rhodium (Rh) (Fm3̄m), randomly distributed substitutional V on Rh sites, mean over directions with stationary atoms, 12.0 defects for every 100 sites of the host lattice by PBEsol + Kubo-Greenwood -> ρ0 29.1 μΩ cm, specific residual resistivity of the defects ρ0/c 2.4 μΩ cm per % of sites
titanium disilicide (TiSi₂) (Fddd), randomly distributed substitutional Zn on Si sites, 4% of Si sites, equivalent to 2.9 per 100 total lattice sites, no thermal vibrations, isotropic average by LDA + Kubo-Greenwood on PBEsol geometries -> ρ0 20.1 μΩ cm, specific residual resistivity of the defects ρ0/c 7.0 μΩ cm per % of sites
Ru (P63/mmc), randomly placed Rh atoms on Ru sites, 25.0 per 100 lattice sites, atoms at rest, averaged over directions by PBEsol + Kubo-Greenwood -> ρ0 10.5 μΩ cm, specific residual resistivity of the defects ρ0/c 0.42 μΩ cm per % of sites